compound & space group & case & theory & E_vac − E_CBM [eV] \\
\hline
CH3NH3AsO2·H2O & P2_1 & (101) facet, outermost layer a half-occupied layer of H, subsurface 2 H, N (out of HN) and C, from the bulk band edges & r²SCAN+rVV10 & 0.48 \\
KAsF6 & R-3m & (10-11) surface, ending in half a plane of K over 2 F, from the bulk band edges & HSE06 & 1.34 \\